Calculated properties

DFT-r2SCAN gives TiV3Al2C2 (P3m1) an average volume per atom of 12 Å³/atom.
DFT-r2SCAN gives orthorhombic BaLa<sub>2</sub>ZnO<sub>5</sub> (Pnma) a magnetic moment of 0.0 Bohr magnetons per atom.
DFT-r2SCAN predicts that the orthorhombic BaMg<sub>2</sub>F<sub>6</sub> (301) surface (Pnma) (remark: perhaps lowered by a distortion) has a specific surface energy of 0.6 J m⁻².
DFT-HSE06 gives Mg2CdTeSe2 (Cc) a calculated VBM–CBM gap of 2.6 eV.
DFT-r2SCAN predicts that the hexagonal ZnMoN<sub>2</sub> (0001) surface (P6<sub>3</sub>mc) has a specific surface energy of 2.2 J m⁻².
DFT-r2SCAN gives the tetragonal MnCoAl<sub>2</sub> (101) surface (I4/mmm) a specific surface energy of 1.9 J m⁻².
DFT-HSE06 gives cubic NiHfF<sub>6</sub> (Fm-3m) a ΔE<sub>f</sub> of -3.4 eV per atom.
DFT-r2SCAN gives the dilute limit of Co doping in hexagonal Sc<sub>3</sub>Si<sub>5</sub> (P-62m) a dilute heat of solution of Co of -0.52 eV, a heat of solution of cobalt at its solubility limit of 0.68 eV and a lattice volume change per dissolved cobalt atom of -1.1 Å3.
DFT-r2SCAN predicts that monoclinic Bi<sub>3</sub>AsSe<sub>3</sub> (P2<sub>1</sub>/m) has a shear modulus of elasticity of 12 GPa and a Young's modulus of 30 GPa.
DFT-r2SCAN gives the neutral Va_N defect in hexagonal Zr₂PbN (P6₃/mmc) a net moment change per monovacancy (ΔM<sub>vac</sub>) of 0.00 μB.
r2SCANh predicts that triclinic Mg<sub>8</sub>HgCd<sub>3</sub>S<sub>12</sub> (P1) has a magnetic moment of 0.0 Bohr magnetons per atom.
r2SCAN+rVV10 gives monoclinic TeSe<sub>2</sub> (C2) a calculated VBM–CBM gap of 0.8 eV.